Computed values

At the TPSSh level, MgHg2Zn2Se5 (I-4m2, #119) shows a theoretical band gap of 1.17 eV.